Simulation summary

Ca3Pd4Pb13 in No. 223
functional: r²SCAN
frequency of the softest optical mode at the Brillouin-zone center: -9 cm^-1
maximum zone-center phonon frequency without the nonanalytic correction: 144 cm^-1

Ca5IrIn2 in No. 140
functional: r²SCAN
frequency of the softest optical mode at the Brillouin-zone center: -41 cm^-1
maximum zone-center phonon frequency without the nonanalytic correction: 270 cm^-1

Ta36InSi17C18 in No. 187
functional: r²SCAN
frequency of the softest optical mode at the Brillouin-zone center: 73 cm^-1
maximum zone-center phonon frequency without the nonanalytic correction: 672 cm^-1

BaSr2La2YTe6 in No. 115
functional: r2SCAN+rVV10
frequency of the softest optical mode at the Brillouin-zone center: 25 cm^-1
maximum zone-center phonon frequency without the nonanalytic correction: 161 cm^-1

Gd2ZrO5 in No. 63
functional: r²SCAN
frequency of the softest optical mode at the Brillouin-zone center: 82 cm^-1

ScNi4Ge in No. 216
functional: r²SCAN
frequency of the softest optical mode at the Brillouin-zone center: -48 cm^-1
maximum zone-center phonon frequency without the nonanalytic correction: 385 cm^-1

TlGa25SbAs25 in No. 146
functional: r2SCANh
frequency of the softest optical mode at the Brillouin-zone center: 50 cm^-1
maximum zone-center phonon frequency without the nonanalytic correction: 273 cm^-1

CaAg3F6 in No. 65
functional: r²SCAN
frequency of the softest optical mode at the Brillouin-zone center: -1 cm^-1